Computed values

Within DFT-r2SCAN, a Ga atom (bonded to 4 O; 3.47 Å from the defect) at an O vacancy (charge 0; the missing O was bonded to 1 Ga and 2 Zn; nearest metals Zn at 1.3 Å, Ga at 1.6 Å, Zn at 1.7 Å, Zn at 3.4 Å and Ga at 3.5 Å) in amorphous Ga-Zn oxide (Ga:Zn = 1:2) (remark: not checked against measurements; a learned potential made the glass; with the core hole its sign may differ) is found to have an initial-state ΔBE(Ga 1s) vs. the Ga mean in the defect-free film of 0.26 eV and a Ga 1s binding energy shift in the initial-state approximation, relative to the same atom without the defect of -0.03 eV.
Within DFT-r2SCAN, a Ga atom (with a share of the trapped electrons; neighbours O at 1.91, 1.97 and 1.97 Å; nearest metal Zn at 2.44 Å; 1.59 Å from the defect) at an O vacancy (charge 0; the missing O was bonded to 1 Ga and 3 Zn; nearest metals Ga at 1.6 Å, Zn at 1.7 Å, Zn at 2.6 Å, Zn at 2.8 Å and Ga at 3.2 Å) in amorphous Ga-Zn-O with Ga:Zn = 1:5 (remark: not checked against measurements; a learned potential made the glass; with the core hole its sign may differ) is found to have an initial-state ΔBE(Ga 1s) vs. the Ga mean in the defect-free film of 0.02 eV and a Ga 1s binding energy shift in the initial-state approximation, relative to the same atom without the defect of -0.19 eV.